DFT-r2SCAN gives Y3NiPt2Zn3 (P-62m) a ħω_p of 4.0 eV, an rms electron speed at EF of 0.40 ×10⁶ m/s, a N_↑(EF) + N_↓(EF) of 0.73 per eV per atom, an EPC constant λ of 0.60, an electron-phonon coupling parameter for transport of 0.61 and a phonon energy ħω where cumulative λtr(ω) reaches λtr/2 of 12 meV.
r2SCAN + spin-orbit coupling predicts that Ir₄Si₅ (P2₁/m) (remark: The undoped crystal's own electrons and holes change the coefficient by 10 μV/K or more up to 10²¹ per cm³ at 300 K, up to 10²¹ at 600 K and up to 10²¹ at 900 K, and the second set's often at heavier doping and lower temperature too. Those values, of which some even have their sign reversed, hang on the overlap, and on giving electrons and holes the same relaxation time. HSE06 gives these bands no gap) has an intrinsic electron or hole concentration at 300 K of 5.3e+21 cm⁻³, an intrinsic electron or hole concentration at 600 K of 5.3e+21 cm⁻³ and an intrinsic electron or hole concentration at 900 K of 5.3e+21 cm⁻³.